RPBE//r2SCAN+rVV10 gives the reaction Hf(HCOO)3* + F* + HCOOH(g) → Hf(HCOO)4* + HF(g) at the added Hf atom (originally bonded to 6 F) on HfF4(100) with an extra HfF4 formula unit (1.52 nm² cell) (remark: not checked against measurements) a reaction energy of the ligand's uptake of 1.07 eV.
rev-vdW-DF2//r2SCAN+rVV10 predicts that the reaction ScBr* + F* + SiBr4(g) → ScBr2* + SiFBr3(g) at a top Sc atom (originally bonded to 6 F) on ScF3(100) at its sixfold site (1.62 nm² cell) (remark: not checked against measurements) has a reaction energy of the ligand's uptake of -0.29 eV.
HSE06-D3(BJ)//r2SCAN+rVV10 predicts that the reaction Hf(acnac)* + Cl* + Hacnac(g) → Hf(acnac)2* + HCl(g) (acnac = 4-iminopent-2-en-2-olate) at a top Hf atom (originally bonded to 4 O and 3 Cl) on chlorinated (-111)-oriented slab of monoclinic HfO2 with 9.2 × 10¹⁴ chlorine atoms per cm² (1.31 nm² cell) (remark: not checked against measurements; includes the strain of a crowded layer; may include a rearrangement of the surface) has a reaction energy of the ligand's uptake of -0.27 eV.
ωB97M-V//r2SCAN+rVV10 gives the reaction MgCl* + F* + SiCl4(g) → MgCl2* + SiFCl3(g) at a top Mg atom (originally bonded to 3 O and 3 F) on fluorinated MgO(111), with 13.1 F per nm² (1.22 nm² cell) (remark: not checked against measurements; a state may be metastable) a reaction energy of the ligand's uptake of 0.28 eV.
ωB97M-V//r2SCAN+rVV10 gives the reaction Sc(Me2amd)2* + H(Me2amd)(g) → Sc(Me2amd)3* + H* (on O) (Me2amd = N,N'-dimethylacetamidinate) at a top Sc atom (originally bonded to 5 O) on bare bixbyite Sc2O3(111) (1.67 nm² cell) (remark: not checked against measurements; a state may be metastable) a reaction energy of the ligand's uptake of -0.23 eV.
r2SCAN+rVV10 gives the reaction Al* + F* + H2O(g) → Al(OH)* + HF(g) at a top Al atom (originally bonded to 3 F and 3 O) on fluorinated α-Al2O3(0001), with 10.2 F per nm² (in a rebuilt form of the surface, 1.37 nm² cell) (remark: not checked against measurements; the surface has many rebuilt forms, and lower ones may exist) a reaction energy of the ligand's uptake of -0.18 eV.
ωB97M-V//r2SCAN+rVV10 gives the reaction Cd(CO)* + CO(g) → Cd(CO)2* at a top Cd atom (originally bonded to 7 F) on CdF2(111) (1.50 nm² cell) (remark: not checked against measurements; a state may be metastable) a reaction energy of the ligand's uptake of 2.04 eV.
r2SCAN+rVV10 predicts that the reaction Al* + F* + HCOOH(g) → Al(HCOO)* + HF(g) at a top Al atom (originally bonded to 5 F) on (11-20)-oriented α-AlF3 (1.39 nm² cell) (remark: not checked against measurements) has a reaction energy of the ligand's uptake of -0.91 eV.
rev-vdW-DF2//r2SCAN+rVV10 gives the reaction Cu* + Br* + HCl(g) → CuCl* + HBr(g) at a top Cu atom (originally bonded to 3 Br) on CuBr(110) surface (1.78 nm² cell) (remark: not checked against measurements; the whole slab distorted, so it may not be the real surface) a reaction energy of the ligand's uptake of 0.21 eV.
RPBE//r2SCAN+rVV10 predicts that the reaction Ga(N2H4)* + N2H4(g) → Ga(N2H4)2* at a top Ga atom (originally bonded to 5 F) on (01-12) GaF3 at the fivefold site (2.01 nm² cell) (remark: not checked against measurements; a state may be metastable) has a reaction energy of the ligand's uptake of 0.00 eV.
r2SCAN+rVV10 gives the reaction Pd(THF)* + THF(g) → Pd(THF)2* at a top Pd atom (originally bonded to 4 Cl) on (110)-oriented α-PdCl2 (1.55 nm² cell) (remark: not checked against measurements; a state may be metastable) a reaction energy of the ligand's uptake of -0.70 eV.
ωB97M-V//r2SCAN+rVV10 gives the reaction Hf(acac)2* + F* + Hacac(g) → Hf(acac)3* + HF(g) at a top Hf atom (originally bonded to 6 F; already out on the surface, 6.3 Å from its lattice site) on fluorinated m-HfO2(-111) with 18.3 F/nm² (in a rebuilt form of the surface, 1.31 nm² cell) (remark: not checked against measurements; crowded by its periodic images; the surface has many rebuilt forms, and lower ones may exist; the surface is metastable, as it has a lower form) a reaction energy of the ligand's uptake of -0.27 eV.